At the HSE06 hybrid DFT level, interstitial O near the a-SiO2/a-InGaZnO4 interface (model 2) (d = 0.4 Å from interface 2 into a-SiO2, bonding: 2 O (q = +2), 1 Si + 2 Zn (q = -2)) (remark: one site in one model; includes a wider rearrangement of the stack; the defect moves or rebonds away from this site; not converged with the cell's size; this method missed its lab check) shows a thermodynamic transition level ε(-1/-2) relative to the valence band maximum of amorphous InGaZnO4 of 1.74 eV, a separation between the amorphous InGaZnO4 conduction-band edge and the -1/-2 trap level, E_C − E_t of 0.88 eV, a thermodynamic transition level ε(-1/-2) relative to the valence band maximum of amorphous SiO2 of 2.50 eV and a separation between the amorphous SiO2 conduction-band edge and the -1/-2 trap level, E_C − E_t of 4.98 eV. According to HSE06 hybrid DFT, a V_O complex with 2 N replacing 2 neighboring O, near the a-Al2O3/a-InGaZnO4 interface (z = 5.1 Å into amorphous Al2O3, with z = 0 at interface 1) (remark: one site in one model; a metastable level; the glass itself may hold the carrier; includes a wider rearrangement of the stack; this method missed its lab check) has a thermodynamic transition level ε(+4/+3) relative to the valence band maximum of amorphous InGaZnO4 of 0.48 eV.